Crystal & Symmetry & Case & Functional & Result \\
\hline
Sr3SnSe & Pm-3m & - & PET-OMat-S (machine-learned potential) & volume 39.5 Å³/atom \\
tetragonal Mn$_{2}$AlSi & I4/mmm & collinear AFM, moments changing sign from one (100) plane to the next & r2SCAN & magnetic moment 0.00 μB/atom \\